Simulation summary

- CrCo2 (I4/mmm), (001) surface, 10.3 Å film: PBEsol (remark: doubtful) near-Fermi-level density of states (DOS, window half-width ≈ 0.2 eV) 1.713 states/eV per atom
- SnGaCo₂ (No. 123), (110) facet, 8.6 Å film: PBE near-Fermi-level density of states (DOS, window half-width ≈ 0.2 eV) 0.755 states/eV per atom, electron spin polarization in an energy window around E_F -9.29 %, largest local magnetic moment (spin contribution) 0.714 μ_B